Computed values

bare Cu(111) slab, reaction HfCl4 → HfCl3* + Cl* at a full inhibitor layer of 2,2,6,6-tetramethyl-3,5-heptanedione (enol) (bound by Hthd → C11H19O2* + ½ H2; 1.3 per nm²), surface cell area 1.48 nm²; r²SCAN+rVV10 (remark: an unconfirmed saddle; includes a rearrangement of the surface; the inhibitors move aside, over an unknown barrier); net Bader charge of the reacting Cu atom at the TS 0.11 e; net Bader charge of the reacting Hf atom at the TS 2.41 e; net Bader charge of the reacting Cl atom at the TS -0.62 e
model native oxide of Cu: Cu2O(100), bridging OH coverage 5.6 per nm², reaction Ru(EtCp)(NC4H4) → Ru(NC4H4)* + EtCp* (Ru(EtCp)(NC4H4) = (ethylcyclopentadienyl)(pyrrolyl)ruthenium), surface cell area 1.43 nm²; r²SCAN+rVV10; net Bader charge of the reacting Cu atom at the TS 0.69 e; net Bader charge of the reacting O atom at the TS -1.20 e; net Bader charge of the reacting Ru atom at the TS 0.70 e
CuCl2(001), ligand transfer Cl* + HCOOH → HCOO* + HCl, which hands HCOO to a top Cu atom (originally bonded to 4 Cl), 1.67 nm² cell; r²SCAN+rVV10 (remark: a lower magnetic state may exist; the saddle may be that of another motion); Bader charge of the reacting Cu at the TS 1.06 e; Bader charge of the reacting Cl at the TS -0.52 e; Bader charge of the reacting H at the TS 0.47 e